Calculated properties

At the transition-state theory on HSE06-D3(BJ)//r2SCAN+rVV10 level, Si2Cl6 adsorbed on Si(100)-(2×1) with two H per dimer, one on each dimer atom (1.18 nm² surface unit cell, gas-phase pressure of 10 Pa) (remark: not checked against measurements) shows a log10 of the equilibrium fractional coverage by the intact molecule at 250 °C, ignoring reactions of -7.4.